First-principles data

## AlCu [R-3m], -1.2% uniaxial strain along [0001]
PBEsol results
density of states within about 0.2 eV of the Fermi energy: 0.312 states/eV per atom
Fermi-surface average of v<sub>F</sub>: 9.688 10⁵ m/s
E<sub>strain</sub>: 1.311 meV atom⁻¹
stress along the uniaxial loading direction (positive for tension): -2.740 GPa

## GeSi<sub>2</sub> [P6<sub>3</sub>/mmc], at 15 GPa
PBE results
density of states within about 0.2 eV of the Fermi energy: 0.405 states/eV per atom

## Pt2PdNiSi4 [Pm], +1.5% biaxial strain in the (001) plane
PW91 results
density of states within about 0.2 eV of the Fermi energy: 0.249 states/eV per atom

## CCrNTi [R3m]
revPBE results
remark: not the ground state
density of states within about 0.2 eV of the Fermi energy: 0.664 states/eV per atom
Fermi-surface average of v<sub>F</sub>: 2.694 10⁵ m/s
spin polarisation near the Fermi level: 43.29 %
maximum local spin moment: 1.819 Bohr magnetons